First-principles data

With HSE06 on r2SCAN+rVV10 geometries, we obtain for polar o-ZrO2 with 6.25% of the cations replaced by Ba and 3.12% of the O sites left vacant as compensation (fully relaxed, one Zr30Ba2O62 SQS, uniform shift-across (SA) switching path through Pbcm, O passing through the cation planes) (remark: not checked against measurements) a switching barrier of 136.2 meV per formula unit.
Calculations on HCl* → Cl* + H* on Cl-precovered Rh(111) (7.0 Cl atoms/nm²) (slab cell with a surface area of 1.01 nm²) with optB88-vdW//rev-vdW-DF2 (remark: not checked against measurements) yield a reaction energy (each species adsorbed separately) of -0.23 eV.
Calculations on an O vacancy in amorphous Ga-Zn oxide (Ga:Zn = 1:5) (150-atom sample no. 1, Fermi level at the conduction band minimum, against ½O2) with HSE06 (relaxed in HSE06) (remark: a learned potential made the glass; not checked against measurements; the highest saddle's energy is only estimated) yield a lowest formation energy plus long-range migration barrier (charge +2) of 4.22 eV.
With binary-encounter-Bethe (BEB) theory on Hartree-Fock orbitals with an ωB97M-V threshold, we obtain for gaseous TaS2 (name: tantalum disulfide) (remark: not checked against measurements; Hartree-Fock's electronic state may differ from DFT's) an electron-impact ionization rate coefficient (Maxwellian electrons, kT = 2 eV) of 8e-16 m³/s, an electron-impact ionization rate coefficient (Maxwellian electrons, kT = 3 eV) of 5.4e-15 m³/s, an electron-impact ionization rate coefficient (Maxwellian electrons, kT = 5 eV) of 2.9e-14 m³/s and an electron-impact ionization rate coefficient (Maxwellian electrons, kT = 10 eV) of 1.2e-13 m³/s.
Calculations on epitaxial Ir strained to the in-plane lattice of Mo(100) (3 ML thick) with r2SCAN+rVV10 (remark: the slab's magnetism may be an artefact) yield a work function of 5.09 eV, a shortest distance from the first layer to substrate Mo of 2.57 Å, a Bader charge per atom of the first layer of -0.63 e, a magnitude of the top layer's Hirshfeld spin moment per atom of 0.80 μB and a top layer's d-band centre relative to the Fermi level of -2.13 eV.
Calculations on the elementary step CH3CCH* + * → CH2CCH* + H* on Mo(110) with harmonic transition-state theory on rev-vdW-DF2 (remark: this method missed its lab check on barriers) yield a log10 of the forward rate constant in s⁻¹ (200 °C) of 7.2, a log10 of the forward rate constant in s⁻¹ (300 °C) of 8.2, a log10 of the forward rate constant in s⁻¹ (400 °C) of 8.9, a log10 of the backward rate constant in s⁻¹ (300 °C, per site at unit coverages) of 8.3 and a log10 of the reaction probability per collision from the gas (300 °C) of 0.0.
Calculations on vacancy-mediated aluminum diffusion in Os [P6_3/mmc] (substituting for Os, as a complex with a vacant Os site) with r²SCAN yield a Bader charge of Al (in the lowest state) of 2.20 e, a magnetic moment of Al (in the lowest state) of 0.0 μB, a relaxation volume (in the lowest state) of -3.7 Å³ and a shortest Al-Os distance (in the lowest state) of 2.66 Å.
Calculations on lone rhenium adatom on suspended monolayer 1H-MoS2 with one Mo vacancy and its entire first S coordination shell of six atoms also vacant with rev-vdW-DF2 on r2SCAN+rVV10 geometries (remark: the same calculation in r2SCAN+rVV10 missed its lab check; includes a lasting relaxation of the sheet; the empty opening is metastable; a second code binds it more weakly) yield an energy relative to the free atom (at the transition state for passing through) of -7.83 eV.
With r²SCAN, we obtain for Pt on Ga's site in InGaZnO4 [P2/m] (with its cations ordered, net spin 1 μB at charge +2 and 0 μB at charge +1) (remark: one charge would lose its carrier to a band; from an extrapolated curve; such barriers missed their lab check, and real ones can be far lower) a Marcus capture barrier (electron capture at charge +2) of 0.61 eV and a Marcus capture barrier (hole capture at charge +1) of 0.28 eV.
With rev-vdW-DF2, we obtain for solid C10H36N10Si2 (SMILES CN(C)N[SiH](NN(C)C)N(N(C)C)[SiH](NN(C)C)NN(C)C) (crystal of discrete molecules packed in P-1, 4 f.u. in the primitive cell) a mean Si-N bond length of 1.732 Å, a shortest intermolecular N-H contact of 2.16 Å, a shortest intermolecular C-H contact of 2.60 Å and a shortest intermolecular H-H contact of 2.17 Å.
With ωB97M-V without VV10//ωB97X-D3(BJ), we obtain for gaseous Ru(CO)(N2) (name: carbonyl(dinitrogen)ruthenium) (remark: not checked against measurements) a mean static electronic polarizability of 11.6 Å³.
Calculations on the gas-phase dissociation TiCl(NH2)2⁻ → Ti(NH2)2⁻ + Cl with ωB97M-V//ωB97X-D3(BJ) (remark: not checked against measurements; a ground state's spin is unsure) yield a dissociation energy at 0 K of 5.17 eV.
With r2SCAN ΔSCF on r2SCAN+rVV10 geometries, we obtain for an O atom (in C4H8O; bonded to C, and to Si of the surface) of reacted butanal (inserted into a surface Si-Si bond) on Si(100)-(2×1) with one OH and one H coadsorbed on each dimer in a non-alternating arrangement along the row (0.85 nm⁻² coverage) (remark: other products may be lower) a core-level O 1s binding energy (from the vacuum level of the adsorbate-free surface, calibrated to one measured line) of 536.07 eV.
With B2GP-PLYP-D3(BJ)//ωB97X-D3(BJ), we obtain for the gas-phase dissociative electron attachment e⁻ + TaF5(OH2) → TaF4(OH2) + F⁻ (remark: not checked against measurements) a thermochemical threshold energy at 0 K of 2.94 eV.
Calculations on the reaction OH* + tBuCOOH → O2CtBu* + H2O (tBuCOOH = pivalic acid) on methylated amorphous SiO2 (a model of SiOCH), with 2.8 Si-CH3 and 1.4 OH per nm² (1.45 nm² cell, gas at 10 Pa) with transition-state theory on rev-vdW-DF2//r2SCAN+rVV10 (remark: this method missed its lab check on sticking probabilities; one patch of a glass that a learned potential made; the slab may have a lower form) yield a log10 of the net rate per site in s⁻¹, ignoring competing reactions (150 °C) of -4.7, a log10 of the net rate per site in s⁻¹, ignoring competing reactions (250 °C) of -4.1, a log10 of the net rate per site in s⁻¹, ignoring competing reactions (350 °C) of -3.6 and a log10 of the net rate per site in s⁻¹, ignoring competing reactions (450 °C) of -3.3.
Calculations on a C atom (in C5H7O2; bonded to H and 2 C) of reacted acetylacetone (enol) (split into C5H7O2 (on Hf) and H (on N)) on aminated m-HfO2(001) with 3.8 bridging NH2/nm² and 3.8 bridging OH/nm² (0.95 nm⁻² coverage) with r2SCAN on r2SCAN+rVV10 geometries (remark: the surface is metastable, as it has a lower form; other products may be lower) yield a Bader charge of C (ground state) of 0.06 e, a Bader charge of C (with the core hole, counting its charge) of -1.22 e and an adsorbate's gain of Bader electrons with the core hole (which overstates the charge transfer) of 0.18.
Calculations on gaseous Ru(EtCp)Me⁺ (doublet, cation of: (ethylcyclopentadienyl)(methyl)ruthenium) with ωB97X-D3(BJ) yield a Hirshfeld charge on the Ru atom of 0.60 e, a Hirshfeld charge on the ethylcyclopentadienyl ligand of 0.43 e, a Hirshfeld charge on the methyl ligand of -0.02 e, a Hirshfeld spin population on the Ru atom of 0.82, a Hirshfeld spin population on the ethylcyclopentadienyl ligand of 0.08 and a Hirshfeld spin population on the methyl ligand of 0.10.
With harmonic transition-state theory on rev-vdW-DF2, we obtain for Ni/Si-terminated NiSi(111): SiI2OC(CH3)(CHC(CH3)(O))* -> acac* + SiI2* (acac: acetylacetonate) (remark: this method missed its lab check on barriers; the surface itself rearranges; a bond is so stretched that an adsorbate may be little more than its pieces) a log10 of the backward rate constant in s⁻¹ (300 °C, per site at unit coverages) of 3.6.
With HISS, we obtain for the v_O–v_O center in beta-Ga2O3 (3-fold Ga-coordinated O site (mean distance 1.91 Å) and 3-fold Ga-coordinated O site (mean distance 1.87 Å), total magnetic moment 0 μB for q = +2 and 1 μB for q = +1) (remark: one charge is never the lowest (negative U); the host also self-traps holes; such barriers missed their lab check, and real ones can be far lower) a classical capture barrier from the configuration-coordinate curves (hole capture at charge +1) of 2.03 eV.
With HISS, we obtain for Hg_Ga in wurtzite GaN [P6_3mc] (total spin moment of 2 μB in the +1 charge state and 1 μB in the 0 charge state) (remark: such barriers missed their lab check, and real ones can be far lower) a classical capture barrier from the configuration-coordinate curves (hole capture at charge 0) of 0.00 eV and a Marcus capture barrier (hole capture at charge 0) of 0.00 eV.
With GGA-PBEsol, we obtain for perovskite SrTiO3 with 1 Ti vacancy and 2 O vacancies in 8 formula units (lowest arrangement found, stress-free, space group P1, pseudocubic axes a ≤ b ≤ c, single domain at 0 K and fixed strain) (remark: the same calculation in r2SCAN+rVV10 missed its lab check; the cell is polar, so this may be a frozen ferroelectric's response; omits the quantum motion that keeps real SrTiO3 non-polar) a lowest principal static permittivity of 75.4, a middle principal static permittivity of 88.2 and a highest principal static permittivity of 148.
With rev-vdW-DF2, we obtain for C2* → 2 C* on the Al/Ni-terminated NiAl(110) surface (remark: not checked against measurements) a reaction energy (each species adsorbed separately) of 0.28 eV.
Calculations on the gas-phase reaction Ir(iPr-amd)(C2H4)2 → Ir(iPr-amd)(C2H4) + C2H4 (iPr-amd: N,N'-diisopropylacetamidinato) with a collision-limit estimate on ωB97M(2)//PBE0-D3(BJ) (remark: not checked against measurements) yield a log10 of an upper bound on the high-pressure rate constant in s⁻¹ (200 °C) of -3.4, a log10 of an upper bound on the high-pressure rate constant in s⁻¹ (300 °C) of 0.6 and a log10 of an upper bound on the high-pressure rate constant in s⁻¹ (400 °C) of 3.4.
Calculations on the reaction of adsorbed N,N'-dimethylacetamidinate with adsorbed H2O to give adsorbed N,N'-dimethylacetamidine and adsorbed OH on Ru(0001) (HMe-amd: N,N'-dimethylacetamidine, Me-amd: N,N'-dimethylacetamidinate) with optB88-vdW//rev-vdW-DF2 (remark: the same calculation in rev-vdW-DF2 missed its lab check) yield an activation barrier from the separately adsorbed reactants of 0.22 eV.